First-principles data

Crystal & Symmetry & Functional & Surface energy σ [J/m²] \\
\hline
monoclinic Cd₁₁Hg₁₂MgO₂₄ (010) surface & C2/m, #12 & DFT (r2SCAN) & 0.61 \\